β-Si3N4 (P63/m), Mg on Si's site next to interstitial H, charge 0, spin 1/2, about Cs symmetry, nucleus: Si with 4 N at 1.71 to 1.73 Å, 1.73 Å from the atom with the most spin / PBEsol on HSE06 geometries / Voronoi spin population of the atom: 0.007 electrons
reaction GaHF(g) → GaH(g) + F(g) / CCSD(T)//ωB97X-D3(BJ) (remark: not checked against measurements) / bond cleavage energy at 0 K: 4.00 eV
clean TiN(100), reaction MeSH → CH3S* + H* (by C-H scission, with the H going to the surface's N; MeSH = methanethiol), lateral cell area: 1.16 nm² / r²SCAN+rVV10 / transition-state Bader charge of the reacting Ti atom: 1.86 e / transition-state Bader charge of the reacting N atom: -1.74 e / transition-state Bader charge of the reacting C atom: -0.41 e / transition-state Bader charge of the reacting H atom: 0.35 e
one Cr atom on free-standing monolayer 1H-WS2 with two S vacancies, one in each face and as close as they can be, at the transition state for passing through / r²SCAN+rVV10 / atom–sheet distance, measured from the sheet's mid-plane: 0.43 Å / net Bader charge of Cr: 0.22 e / shortest Cr–W interatomic distance: 2.12 Å / shortest Cr–S interatomic distance: 2.58 Å / E_def of the sheet: 3.88 eV
CCC(C)O(a) → CCO(a) + C2(a) on the ruthenium (10-11) surface / harmonic transition-state theory on optB88-vdW//rev-vdW-DF2 (remark: the same calculation in rev-vdW-DF2 missed its lab check on barriers) / log10 of the forward rate constant in s⁻¹ at 200 °C: 6.7 / log10 of the forward rate constant in s⁻¹ at 300 °C: 7.8 / log10 of the forward rate constant in s⁻¹ at 400 °C: 8.6 / log₁₀(k_−1/s⁻¹), reverse step, per site with θ = 1 for each reacting adsorbate, T = 300 °C: 2.9
HZO (Pc), oxygen divacancy (Vac_O–Vac_O), polar orthorhombic phase, Hf and Zr in alternate (001) planes, charge -1, spin 1/2, on the O site with 2 Hf and 2 Zr at a mean 2.19 Å and the O site with 2 Hf and 2 Zr at a mean 2.19 Å, about C1 symmetry / PBEsol on HSE06 geometries (remark: this charge is never the stable one) / summed spin population Σρ(Hf): 0.23 electrons / summed spin population Σρ(O): 0.28 electrons / summed spin population Σρ(Zr): 0.49 electrons
a-In–Ga–Zn–O with cation ratio In:Ga:Zn = 4:1:1, 12 Ga atoms, quenched sample no. 3, free of defects / LAK on r²SCAN geometries (remark: such values missed their lab check; a learned potential made the glass) / mean absolute ⁷¹Ga quadrupolar coupling constant C_Q over all sites: 13.6 MHz / average absolute nuclear quadrupole coupling constant (C_Q) of ⁷¹Ga for the 7 sites with 4-fold oxygen coordination: 15.8 MHz / average absolute nuclear quadrupole coupling constant (C_Q) of ⁷¹Ga for the 4 sites with 5-fold oxygen coordination: 11.3 MHz
silica (P3121), α-quartz phase, tensile loading in the [2-1-10] direction, remaining stresses relaxed to zero / DFT-r2SCAN / strain perpendicular to both the pulling direction and [01-10] at 30% axial extension: -11.9 % / strain perpendicular to both the pulling direction and [01-10] at 32.5% axial extension: -13.0 %
fluorine-passivated Si(100)-2×1 surface with a single F on every dimer atom, surface F atom (bonded to Si, and to Al of the adsorbate; level with the adsorbate-free surface's top heavy atom) beside reacted AlMe3 (split into C2H6AlF (with F from the slab, on F) and CH3 (on Si)), coverage = 0.85/nm2 / PBEsol ΔSCF on r²SCAN+rVV10 geometries (remark: its lab check passed, but had no case like this; other products may be lower) / EB(F 1s) (adsorbate-free surface E_vac = 0, calibrated to one experimental line): 692.78 eV
CH3NCH* dissociation to CH3NC* + H* at the (111) surface of molybdenum / r²SCAN+rVV10//rev-vdW-DF2 (remark: the same calculation in rev-vdW-DF2 missed its lab check) / activation energy from the adsorbed reactant: 0.34 eV
the gas-phase dissociative electron attachment e⁻ + SiH2(CF3) → SiH(CF3) + H⁻ / CCSD(T)//ωB97X-D3(BJ) (remark: not checked against measurements) / thermodynamic threshold energy at 0 K: 2.09 eV
Gd/Ta co-doped tetragonal ZrO2 (P42/nmc) with 3.12% Gd and 3.12% Ta on the cation sites, unstressed, disorder represented by a single Zr30GdTaO64 quasirandom cell / DFT (LDA) (remark: the same calculation in r2SCAN+rVV10 missed its lab check; functionals disagree widely) / mean static k value at fixed strain: 42.3 / smallest eigenvalue of the static εr tensor at zero strain change: 21.4 / second-largest principal static permittivity at constant strain: 49.6 / highest principal static k value at fixed strain: 55.8
gaseous SiMe(OH)3, name: trihydroxy(methyl)silane / CCSD(T)//ωB97X-D3(BJ) (remark: not checked against measurements) / vertical ionization energy: 11.45 eV / first adiabatic ionization energy: 10.00 eV
gas-phase reaction Cu(guan)2 → Cu(guan) + guan, guan: N,N'-diisopropyl-2-dimethylamidoguanidinato / ωB97M-V//PBE0-D3(BJ) (remark: not checked against measurements) / bond dissociation enthalpy at 298 K: 282.6 kJ mol⁻¹ / ΔrG (298 K, 1 bar): 217 kJ mol⁻¹ / ΔrG (500 K, 1 bar): 171 kJ mol⁻¹ / ΔrG (700 K, 1 bar): 126 kJ mol⁻¹
SiI4 adsorption on Ru/Si-terminated CsCl-type RuSi(110) / rev-vdW-DF2 (remark: a pose with a barely broken bond is lower; some starts fell apart, so it may be short-lived) / ZPE change on adsorption: 0.01 eV / net QTAIM charge on the adsorbate: -0.01 e / ΔΦ (after minus before adsorption) at one adsorbate per 0.97 nm²: -0.59 eV / wavenumber of the stiffest harmonic adsorbate mode: 371 cm^-1
a free-standing (001) film of 6 cation layers cut from polar orthorhombic (Pca21) HfO2, polar axis c, 1×2 cell, with 2 × (OH⁻ added on the positive face and H⁺ added on the negative face), doped with 1 Ba for Hf and 1 O vacancy per 52 Å² cell, dopants in the outermost cation layer at the polarization's negative face / LDA on r²SCAN+rVV10 geometries (remark: not checked against measurements) / solution energy (taking up rock-salt BaO and giving off monoclinic HfO2): -2.342 eV per Ba
vacant Ti site on the Si–Ti-terminated (001) surface of TiSi2 in the C49 structure, bulk-terminated surface / PBEsol + transition-state theory with r²SCAN vibrations (remark: the same calculation in r2SCAN missed its lab check on pure metals' adatoms; a lower path may exist; a lower form of the defect may exist; this ideal face wouldn't be stable in equilibrium) / log10 of the defect diffusivity along [100] in cm²/s at 300 °C: -23.1
0.50 ML O/W(110) in the (2×1) phase (3-fold hollow sites), reaction aniline → C6H6N* + H* (by C-H scission, on the surface's metal atoms), lateral cell area: 1.13 nm² / RPBE//r²SCAN+rVV10 (remark: r2SCAN+rVV10 missed its lab check on barriers) / transition-state energy relative to the adsorbed state: 1.12 eV / transition-state energy referenced to the reactants at infinite separation: 1.18 eV
MoCl5 adsorbed on Si-terminated tetragonal MoSi2(112) precovered with 16.9 Si per nm², 1.24 nm² cell / optB88-vdW//rev-vdW-DF2 (remark: the same calculation in rev-vdW-DF2 missed its lab check on clean surfaces; the surface itself rearranges; the layer rearranges into a lower form than its reference; the layer has a lower arrangement that the search missed) / adsorption energy ΔE_ads (exothermic negative): -3.18 eV
amorphous InGaZnO4, In atom (bonded to 6 O; 3.93 Å from the defect) at an O vacancy (charge 0; the missing O was bonded to 1 In and 3 Zn; nearest metals In at 1.5 Å, Zn at 2.0 Å, Zn at 2.1 Å, Zn at 2.2 Å and Ga at 3.9 Å) / DFT-r2SCAN (remark: not checked against measurements; a learned potential made the glass; with the core hole its sign may differ) / In 1s binding energy shift in the initial-state approximation, relative to the In mean in the pristine film: 0.42 eV / change in the atom's initial-state In 1s binding energy on introducing the defect: 0.00 eV
O vacancy in amorphous In–Ga–Zn–O with a cation ratio In:Ga:Zn of 2:1:3 / DD-PBE0 (remark: a learned potential made the glass; not checked against measurements) / spread (σ) between samples of the long-range migration energy barrier from the most stable site, charge +2: 0.27 eV
polar orthorhombic (Pca21) Hf0.5Zr0.5O2 with N on 1.56% of the anion sites and F on 1.56% of the anion sites, stress-free, one quasi-random Hf16Zr16O62NF cell, single domain, axis 1 the long one and 3 along the polarization as counted from fluorite / DFT-PBEsol (remark: not checked against measurements) / d33: -1.8 pm/V / d31: -2.4 pm/V / d32: -2.4 pm/V / d15: -2.8 pm/V / d24: 8.2 pm/V / thin-film piezoelectric coefficient d33,f along c, substrate-clamped: -3.40 pm/V
Si0.5Ge0.5(100) with Si–OH and Ge–H on every dimer, alternating between the two sides of the row, etch step (*Ge)(*GeH)(*Si)Si(OH) + HF(g) + H2O(g) → (*Ge)(*GeH)(*Si)SiF + H2O(g) + H2O(g) (HF replacing OH, with H2O as the proton's relay), reacting Si initially bonded to O (1.66 Å), Si (2.36 Å), Ge (2.40 Å) and Ge (2.47 Å), breaking the 1.66 Å bond, cell area 1.22 nm² / rev-vdW-DF2//r²SCAN+rVV10 (remark: r2SCAN+rVV10 missed its lab check on barriers; one random arrangement of the alloy; the saddle covers only part of the step) / ΔE‡ relative to the adsorbed reactants: 0.42 eV / ΔE‡ measured from the separated reactants: -0.83 eV / reverse activation energy relative to the adsorbed products: 0.29 eV / effective barrier (largest energy rise from an earlier to a later state along the pathway, including desorption): 0.87 eV
O-site F in amorphous In-Ga mixed oxide ([In]:[Ga] = 1:1), O site originally coordinated by Ga (1.83 Å) and two In (2.11, 2.16 Å), EF at the CBM, referenced to ½F2 and ½O2 / HISS (remark: a learned potential made the glass; not checked against measurements; one site in one model; includes a lasting rearrangement of the glass) / formation energy in charge state -1: 0.28 eV
In-substituted wurtzite AlN (4.17% cation-site substitution), fully relaxed, one Al46In2N48 SQS, lowest unconstrained polarization switching pathway found for 48 f.u. / DFT (LDA) (remark: not checked against measurements) / polarization switching barrier: 91.3 meV per formula unit
Ir(MeCp)(chd) adsorbed on Ir(111), chd: 1,3-cyclohexadiene / rev-vdW-DF2 (remark: this method missed its lab check on binding energies) / Gibbs free energy change on adsorption (harmonic) at 200 °C and 10 Pa: 0.22 eV / Gibbs free energy change on adsorption (harmonic) at 300 °C and 10 Pa: 0.51 eV / Gibbs free energy change on adsorption (harmonic) at 400 °C and 10 Pa: 0.80 eV
gaseous NiOI, name: iodooxonickel / CCSD(T)//ωB97X-D3(BJ) (remark: not checked against measurements; includes a large, rough spin-orbit shift) / vertical ionization energy: 9.60 eV
nickel monosilicide (Pnma), fluorine interstitial (F_i) / DFT-PBEsol (remark: not checked against measurements; a host atom left its site as it relaxed) / formation energy relative to the most stable F site in the extreme Ni-rich limit, where a native defect has zero formation energy: 1.65 eV / formation energy relative to the most stable F site in the extreme Si-rich limit, where a native defect has zero formation energy: 1.92 eV / relative formation energy of F (most stable site = 0) at chemical potentials midway between the two limits: 0.88 eV
P replacing Ni at the Σ5 (210) symmetric tilt boundary about [001] in fluorite-structured NiSi2, on the most open Ni site of the GB, 1 solute/1.30 nm² / DFT-r2SCAN (remark: not checked against measurements; the solute has traded sites with a host atom; the solute relaxes over 1 Å off that site) / impurity segregation energy with respect to a substitutional lattice site in bulk NiSi2 (negative if bound): -1.96 eV
single gas-phase pair of neutral Ca and Cd atoms, CM-frame energies, classical scattering off the repulsive wall of the lowest electronic state found / scalar-relativistic MP2 (remark: not checked against measurements) / diffusion cross section at 100 eV: 4.35 Å² / diffusion cross section at 300 eV: 2.58 Å² / diffusion cross section at 1000 eV: 1.38 Å² / diffusion cross section at 3000 eV: 0.693 Å²
wurtzite ZnO alloyed with Na and Ga at 4.17% and 4.17% of the cation sites, respectively, single-domain, fully relaxed Zn44Na2Ga2O48 supercell, one special quasi-random structure / DFT-PBEsol (remark: the same calculation in r2SCAN+rVV10 missed its lab check) / d33: 12.0 pm/V / d31: -6.0 pm/V / d15: -13.4 pm/V / thin-film piezoelectric coefficient d33,f along c, substrate-clamped: 5.97 pm/V
slab of Ge(110) whose top-layer atoms are each capped with one H, etch step (*Ge)(*GeH)2GeH + H2O(g) + NH3(g) → (*Ge)(*GeH)2Ge(OH) + H2(g) + NH3(g) (H2O replacing H, with NH3 as the proton's relay), periodic slab with a lateral area of 1.36 nm² / HSE06-D3(BJ)//r²SCAN+rVV10 with a ωB97M-V cluster correction (remark: r2SCAN+rVV10 missed its lab check on barriers) / ΔE‡ relative to the adsorbed reactants: 1.83 eV / ΔE‡ measured from the separated reactants: 1.27 eV / reverse activation energy relative to the adsorbed products: 1.55 eV